Simulation summary

[r2SCAN meta-GGA] tetragonal Y5ZnS4 in I4/m: plasma frequency = 2.68 eV, rms Fermi velocity = 4.40 ×10⁵ m/s, resistivity times mean free path = 32.2 ×10⁻¹⁶ Ω m², lowest plasma frequency = 2.62 eV, highest plasma frequency = 2.80 eV, resistivity times mean free path along best axis = 29.7 ×10⁻¹⁶ Ω m²
[r2SCAN+rVV10] tetragonal NaSrAg2Te4 in I4mm: plasma frequency = 4.53 eV, rms Fermi velocity = 9.38 ×10⁵ m/s, resistivity times mean free path = 32.8 ×10⁻¹⁶ Ω m², lowest plasma frequency = 0.17 eV, highest plasma frequency = 5.54 eV, resistivity times mean free path along best axis = 21.9 ×10⁻¹⁶ Ω m²
[r2SCAN meta-GGA] tetragonal Mg8CuZn4 in I4/m: plasma frequency = 6.41 eV, rms Fermi velocity = 9.31 ×10⁵ m/s, resistivity times mean free path = 11.9 ×10⁻¹⁶ Ω m², lowest plasma frequency = 6.37 eV, highest plasma frequency = 6.49 eV, resistivity times mean free path along best axis = 11.7 ×10⁻¹⁶ Ω m²
[r2SCAN meta-GGA] monoclinic La3Y2Co2 in C2/m: plasma frequency = 2.13 eV, rms Fermi velocity = 2.18 ×10⁵ m/s, resistivity times mean free path = 25.8 ×10⁻¹⁶ Ω m², lowest plasma frequency = 1.70 eV, highest plasma frequency = 2.66 eV, resistivity times mean free path along best axis = 17.3 ×10⁻¹⁶ Ω m²
[r2SCAN meta-GGA] monoclinic NiPd2As4 in C2/m: plasma frequency = 4.94 eV, rms Fermi velocity = 6.41 ×10⁵ m/s, resistivity times mean free path = 14.0 ×10⁻¹⁶ Ω m², lowest plasma frequency = 4.23 eV, highest plasma frequency = 5.76 eV, resistivity times mean free path along best axis = 10.7 ×10⁻¹⁶ Ω m²
[r2SCAN+U] monoclinic Mg2V4O9 in C2/c: plasma frequency = 0.42 eV, rms Fermi velocity = 0.77 ×10⁵ m/s, resistivity times mean free path = 228 ×10⁻¹⁶ Ω m², lowest plasma frequency = 0.24 eV, highest plasma frequency = 0.61 eV, resistivity times mean free path along best axis = 114 ×10⁻¹⁶ Ω m²
[r2SCAN meta-GGA] hexagonal Ca3Rh2In3 in P-62m: plasma frequency = 5.12 eV, rms Fermi velocity = 6.37 ×10⁵ m/s, resistivity times mean free path = 12.8 ×10⁻¹⁶ Ω m², lowest plasma frequency = 4.64 eV, highest plasma frequency = 5.35 eV, resistivity times mean free path along best axis = 12.0 ×10⁻¹⁶ Ω m²
[r2SCAN meta-GGA] tetragonal Mn3P in I-4: plasma frequency = 1.21 eV, rms Fermi velocity = 1.13 ×10⁵ m/s, resistivity times mean free path = 41.7 ×10⁻¹⁶ Ω m², lowest plasma frequency = 1.09 eV, highest plasma frequency = 1.27 eV, resistivity times mean free path along best axis = 38.0 ×10⁻¹⁶ Ω m²